DFT results

RPBE//rev-vdW-DF2 gives the surface step NH₂* + O* → NH* + OH* on the Si/Ti-terminated (0001) face of Ti₅Si₃ (remark: not checked against measurements; the program warned about an electronic state; an adsorbed atom has sunk below the surface) a ΔEr (each adsorbed species calculated separately) of 0.37 eV.
RPBE//rev-vdW-DF2 gives *CH₃CH(CH₃)CH₃ → *CH₃CH(CH₂)CH₃ + *H on Ni₂Al₃(101̄1) (Al-terminated) (remark: not checked against measurements) a ΔEr (each adsorbed species calculated separately) of -0.18 eV.
r²SCAN+rVV10 gives the reaction O-SiH2I* + OH → O-SiH2(OH)* + I (ligand's substitution by a radical; following O-H* + SiH2I2 → O-SiH2I* + HI; the grafted Si is bonded to one O of the surface) on α-cristobalite SiO₂(101) with 4.9 single Si-OH groups per nm² (1.63 nm² surface cell) (remark: not checked against measurements; the products apart lie too high, without the free I atom's spin-orbit coupling) an E_rxn (separated products vs. separated reactants) of -2.07 eV and a desorption energy of the gas-phase product of 0.24 eV.
optB88-vdW//rev-vdW-DF2 predicts that CH₃CHCH(ads) → CH₂CHCH(ads) + H(ads) on Al/Cu-terminated η2-CuAl(001) in the b < c < a axis setting (remark: not checked against measurements) has a ΔEr (each adsorbed species calculated separately) of -0.14 eV.
rev-vdW-DF2 gives the splitting of SiH₃CH₃* into CH₃* and SiH₃* on the Mo₅Si₃(110) surface with silicon as the outermost layer (remark: not checked against measurements) a ΔEr (each adsorbed species calculated separately) of -0.20 eV.
optB88-vdW//rev-vdW-DF2 gives chlorine-assisted abstraction Si₂H₆* + Cl* → SiH₃SiH₂* + HCl* on Rh(211) precovered with 5.6 Cl per nm² (surface cell area 1.07 nm²) (remark: not checked against measurements; an adsorbed state may be short-lived; only a state on top of the layer, and a chemisorbed one may have been missed; it may split as it lands; a bond is so stretched that an adsorbate may be little more than its pieces) a ΔEr (each adsorbed species calculated separately) of -1.18 eV.
r²SCAN+rVV10//rev-vdW-DF2 gives the reaction CH* → C* + H* on Si-terminated HfSi(210) (axes b < c < a) (remark: not checked against measurements; the surface itself rearranges) a ΔEr (each adsorbed species calculated separately) of 0.95 eV.
RPBE//rev-vdW-DF2 gives the reaction iPr-amd* → CH3CH(CH3)NCCH3* + CH3CH(CH3)N* on Al-terminated NiAl(100) (iPr-amd: N,N'-diisopropylacetamidinate) (remark: not checked against measurements) a ΔEr (each adsorbed species calculated separately) of -0.54 eV.
rev-vdW-DF2 predicts that the reaction Ir(acac)(CO)2* → Ir(CH3C(O)CHC(CH2)O)(CO)2* + H* on Ir(100) (acac: acetylacetonate) (remark: this method puts whole depositions too far uphill) has a ΔEr (each adsorbed species calculated separately) of -0.82 eV.
optB88-vdW//rev-vdW-DF2 predicts that SiH₂Cl₂* → SiHCl₂* + H* on the Ni-terminated (100) surface of δ-Ni₂Si (b < a < c setting) with 5.7 CO/nm² preadsorbed (surface cell area 1.05 nm²) (remark: not checked against measurements; the layer rearranges into a higher form than its reference, and a lower one may exist; an adsorbed state may be short-lived) has a ΔEr (each adsorbed species calculated separately) of -0.07 eV.
r²SCAN+rVV10//rev-vdW-DF2 gives the surface reaction RuCl* → Ru* + Cl* on the Al/Ru-terminated RuAl(110) surface (remark: this method puts whole depositions too far uphill; the slab's lower magnetic state isn't used) a ΔEr (each adsorbed species calculated separately) of 0.22 eV.
r²SCAN+rVV10 gives the reaction Si-O + HCl → Si-Cl + H-O of one molecule with one Si-O bond in B/P co-doped amorphous silica (3 B and 2 P per 14 Si, Si₂₈B₆P₄O₇₅ supercell) (one scissile bond of 1.62 Å selected for a low-lying transition state, with 4 O around the target Si and 2 Si around the leaving O, whose other bond is at 137° to it) (remark: this method missed its lab check on reaction energies; the glass is a bond-switching model) an energy of reaction from the separated gas molecule and glass, negative when energetically favored of 0.51 eV.
optB88-vdW//rev-vdW-DF2 predicts that the reaction cyclo[CH(SiI2)CHCHCHCH]* → cyclo[CH(SiI)CHCHCHCH]* + I* on Sc/Si-terminated ScSi(010) (axes c < a < b) (remark: not checked against measurements) has a ΔEr (each adsorbed species calculated separately) of -0.57 eV.
optB88-vdW//rev-vdW-DF2 gives the reaction RuO(EtCp)* → RuO* + (EtCp)* on Ru(10-11) (remark: this method puts whole depositions too far uphill) a ΔEr (each adsorbed species calculated separately) of -0.15 eV.
rev-vdW-DF2 predicts that the reaction HCl* → Cl* + H* on Si-terminated NbSi₂(101̄2) precovered with 13.7 F per nm² (surface cell area 1.53 nm²) (remark: not checked against measurements; the surface itself rearranges; may include a further rebuilding of the surface) has a ΔEr (each adsorbed species calculated separately) of -0.90 eV.
optB88-vdW//rev-vdW-DF2 predicts that the reaction Ta(NH2)Cp2* → TaCp2(NH)* + H* on N-terminated ε-TaN(10-11) (remark: this method puts whole depositions too far uphill) has a ΔEr (each adsorbed species calculated separately) of -1.33 eV.
RPBE//r²SCAN+rVV10 predicts that the reaction O-H* + O-SnI3* → (O)2SnI2* + HI (later ligand exchange; following O-H* + SnI4 → O-SnI3* + HI; the grafted Sn is bonded to one O and one OH of the surface) on hydroxylated rutile SnO₂(110) with 4.7 terminal and 4.7 bridging OH groups per nm² (1.29 nm² surface cell) (remark: not checked against measurements; sensitive to the slab's thickness) has an overall reaction energy, products separated of 0.88 eV, a ΔE_rxn (adsorbed products, before desorption) of 1.07 eV and a desorption energy of the gas-phase product of -0.19 eV.
optB88-vdW//rev-vdW-DF2 predicts that transfer of CH₃ from adsorbed Hf(CH₃) to the Hf/N-terminated HfN(100) surface, leaving Hf* (remark: this method puts whole depositions too far uphill) has a ΔEr (each adsorbed species calculated separately) of 0.58 eV.
rev-vdW-DF2//r²SCAN+rVV10 predicts that the ligand transfer O* + BBr3 → O-BBr2* + Br*, which hands Br to a top Mg atom (originally bonded to 5 O) on clean MgO(100) surface (1.41 nm² surface cell) (remark: not checked against measurements; the ligand ends on another atom) has an E(product) − E(separated reactants) of -1.41 eV.
rev-vdW-DF2 gives the reaction Zr(MeCp)* → Zr(cyclo[C(CH2)CHCHCHCH])* + H* on Al-terminated D023-ZrAl3(110) (remark: this method puts whole depositions too far uphill) a ΔEr (each adsorbed species calculated separately) of 0.27 eV.
r²SCAN+rVV10 gives the etch step (*Si)SiCl3 + F(g) → *Si• + SiCl3F(g) (F• breaking the last Si-Si back bond; once the site has reacted with 2 Cl2) on Si(100)-(2×1) slab fully Cl-capped at the dimers, one Cl per dimer atom (1.18 nm² surface cell) (remark: not checked against measurements; includes the strain of a crowded layer) a reaction energy at infinite separation of both reactants and products of -6.43 eV, a reaction energy to the adsorbed products, referenced to the separated reactants, excluding desorption of -6.74 eV and a desorption energy of the volatile product of 0.31 eV.
rev-vdW-DF2 predicts that PH₂* dissociation to PH* and H* on Mo/Si-terminated t-MoSi₂(110) (remark: not checked against measurements) has a ΔEr (each adsorbed species calculated separately) of -0.28 eV.
HSE06-D3(BJ)//r²SCAN+rVV10 gives the etch step (*NH)(*O)Si(OH)2 + H2O(g) + H2O(g) → (*O)Si(OH)3 + *NH2 + H2O(g) (H2O breaking the Si-N back bond, with a second H2O as the proton's relay; once the site has reacted with 1 H2O) on amorphous Si2N2O with 1.7 NH2, 3.4 OH and 3.4 NH per nm² (at the Si that starts bonded to O at 1.62, O at 1.63, O at 1.66 and N at 1.71 Å, whose 1.71 Å bond breaks, 1.18 nm² cell) (remark: not checked against measurements; its edge-sharing tetrahedra may be unusually reactive; one patch of a glass that a learned potential made; one site of one small amorphous model; the surface is metastable, as it has a lower form) an energy of reaction for infinitely separated reactants and products of 0.82 eV, an E(adsorbed products) − E(separated reactants) of 0.25 eV and a desorption energy E_des of the volatile product of 0.57 eV.
RPBE//r²SCAN+rVV10 gives the etch step *TaF + *F → TaF2(g) (the Ta is an adatom, and takes F from the terrace) on Ta(110) + 0.8 F nm⁻² (terrace) (1.23 nm² surface cell) (remark: not checked against measurements; its electronic state is in doubt; the open-shell product is less sure) an energy of reaction with the products at infinite separation of 3.79 eV.